crystal & system & method & remark & log10[k(250 °C)/s⁻¹] for the adsorbed precursor state reacting \\
\hline
a-Al$_2$O$_3$ slab with 7.2 surface OH per nm² & reaction Mo(cht)(CO)3 → Mo(cht)(CO)2* + CO (Mo(cht)(CO)3 = tricarbonyl(cycloheptatriene)molybdenum) at a full inhibitor layer of ethanol (bound by EtOH + OH* → C2H5O* + H2O; 5.4 per nm²), 1.11 nm² surface unit cell, gas-phase pressure of 10 Pa & transition-state theory on ωB97M-V//r2SCAN+rVV10 & not checked against measurements; from a constrained structure, not a true saddle; one patch of a glass that a learned potential made; the slab has a lower form; with estimated vibrations & -37.3 \\